DFT results

Q: What does PET-OMat-S (machine-learned potential) give for CoNiSb6 in No. 12 (+1% (001) biaxial strain)?
A: The V/N is 24.5 Å^3/atom.